First-principles data

r2SCAN+rVV10 run on amorphous Ta60Zr32Ba8 oxide (remark: a learned potential made the glass) finished: harmonic vibrational heat capacity per unit mass at 100 K = 0.139 J/(g K), harmonic vibrational heat capacity per unit mass at 150 K = 0.206 J/(g K), harmonic vibrational heat capacity per unit mass at 200 K = 0.258 J/(g K), harmonic vibrational heat capacity per unit mass at 250 K = 0.297 J/(g K), harmonic vibrational heat capacity per unit mass at room temperature = 0.326 J/(g K), harmonic vibrational heat capacity per unit mass at 400 K = 0.364 J/(g K)
r2SCAN+rVV10 run on a-As15Si10Te75 (remark: a learned potential made the glass) finished: harmonic vibrational heat capacity per unit mass at 100 K = 0.175 J/(g K), harmonic vibrational heat capacity per unit mass at 150 K = 0.197 J/(g K), harmonic vibrational heat capacity per unit mass at 200 K = 0.208 J/(g K), harmonic vibrational heat capacity per unit mass at 250 K = 0.214 J/(g K), harmonic vibrational heat capacity per unit mass at room temperature = 0.218 J/(g K), harmonic vibrational heat capacity per unit mass at 400 K = 0.222 J/(g K)
r2SCAN+rVV10 run on amorphous 87.6HfO2-12.4Al2O3 (mol%) (remark: a learned potential made the glass) finished: harmonic vibrational heat capacity per unit mass at 500 K = 0.363 J/(g K), harmonic vibrational heat capacity per unit mass at 600 K = 0.377 J/(g K)
r2SCAN+rVV10 run on amorphous Ge39Sb12Se27S22 (remark: a learned potential made the glass) finished: harmonic vibrational heat capacity per unit mass at 100 K = 0.229 J/(g K), harmonic vibrational heat capacity per unit mass at 150 K = 0.280 J/(g K), harmonic vibrational heat capacity per unit mass at 200 K = 0.305 J/(g K), harmonic vibrational heat capacity per unit mass at 250 K = 0.320 J/(g K), harmonic vibrational heat capacity per unit mass at room temperature = 0.328 J/(g K), harmonic vibrational heat capacity per unit mass at 400 K = 0.337 J/(g K)
r2SCAN+rVV10 run on a-Si0.69Al0.2Zr0.11O1.135N0.51 (remark: a learned potential made the glass) finished: harmonic vibrational heat capacity per unit mass at 500 K = 0.876 J/(g K), harmonic vibrational heat capacity per unit mass at 600 K = 0.931 J/(g K)
r2SCAN+rVV10 run on a-Sb17Se83 (remark: a learned potential made the glass) finished: harmonic vibrational heat capacity per unit mass at 500 K = 0.285 J/(g K), harmonic vibrational heat capacity per unit mass at 600 K = 0.286 J/(g K)
r2SCAN+rVV10 run on a-Si10Ge6Te49Se35 (remark: a learned potential made the glass; the alloy has partly unmixed) finished: harmonic vibrational heat capacity per unit mass at 500 K = 0.251 J/(g K), harmonic vibrational heat capacity per unit mass at 600 K = 0.252 J/(g K)
r2SCAN+rVV10 run on amorphous 57.1ZnO-16.1In2O3-18.6HfO2-8.1Ga2O3 (mol%) (remark: a learned potential made the glass) finished: harmonic vibrational heat capacity per unit mass at 100 K = 0.182 J/(g K), harmonic vibrational heat capacity per unit mass at 150 K = 0.260 J/(g K), harmonic vibrational heat capacity per unit mass at 200 K = 0.320 J/(g K), harmonic vibrational heat capacity per unit mass at 250 K = 0.363 J/(g K), harmonic vibrational heat capacity per unit mass at room temperature = 0.394 J/(g K), harmonic vibrational heat capacity per unit mass at 400 K = 0.432 J/(g K)